Si$_4$C$_2$SnGe in Pm, 2:2 superlattice | GGA-PBE | computed energy band gap: 0.24 eV